Within r²SCAN, a (111)-oriented L21 YAu₂In surface (top layer a half layer of In, then Au) is found to have a surface energy of 1.07 J/m². a (0001)-oriented Y₆RuO₁₂ surface (R3̄) (top layer 3 O, then 3 O and 3 Y) was studied in r²SCAN, where its surface energy equals 0.84 J/m². The (10-10) surface of Ni2In3 (P-3m1) (ending in half a plane of In over NiIn) was studied in r²SCAN, where its surface energy equals 1.19 J/m². a (0001)-oriented In₆MoO₁₂ surface (R3̄) (top layer 3 O, then 3 O and 3 In) was studied in r²SCAN, where its surface energy equals 0.72 J/m². a (101)-oriented La₄AsSe₃ surface (I4/mmm) (top layer a half layer of LaSe, then LaSe and LaAs) was studied in r2SCAN+rVV10, where its surface energy equals 1.04 J/m². Within r2SCAN+rVV10, a (001)-oriented Cs₂AgCl₃ surface (Pnma) (top layer Cs, then Cl) is found to have a surface energy of 0.28 J/m². Within r2SCAN+rVV10, a (0001)-oriented La₅Sb₃Br surface (P6₃/mcm) (top layer a half layer of La₂Br, then La₃Sb₃) is found to have a surface energy of 0.95 J/m². a (001)-oriented HfTi₄N₄ surface (I4/m) (top layer HfTi₄N₄, then HfTi₄N₄) was studied in r²SCAN, where its surface energy equals 1.59 J/m². a (101̄0)-oriented La₃CoInS₇ surface (P6₃) (top layer a half layer of Co, then S) was studied in r²SCAN, where its surface energy equals 0.61 J/m². The (20-1) surface of Ba3V4O13 (C2/c) (ending in O over O and VO3) was studied in r²SCAN, where its surface energy equals 0.46 J/m². a (100)-oriented C₈H₂₄Cl₄N₂Pb surface (Cmc2₁) (top layer H, then 2 H, C and C) was studied in r2SCAN+rVV10, where its surface energy equals 0.09 J/m². Within r²SCAN, a (100)-oriented ScZr₂Ni₄Si₄ surface (Immm) (top layer ScZr₂Ni₄Si₄, then ScZr₂Ni₄Si₄) is found to have a surface energy of 2.37 J/m². Within r²SCAN, a (0001)-oriented ScZrIn surface (P6₃/mmc) (top layer a half layer of Zr, then ScIn) is found to have a surface energy of 1.58 J/m². Within r²SCAN, a (201)-oriented Sc₃S₄ surface (C2/m) (top layer S, then Sc) is found to have a surface energy of 0.59 J/m². a (111̄)-oriented Cs₂In₂(Te₄O₁₀)(TeO₃)₂ surface (P1̄) (top layer O, then O (out of CsO₂), CsO (out of CsO₂) and Te) was studied in r²SCAN, where its surface energy equals 0.49 J/m². a (001)-oriented ErAuAl surface (Pnma) (top layer Er, then Au) was studied in r²SCAN, where its surface energy equals 1.55 J/m².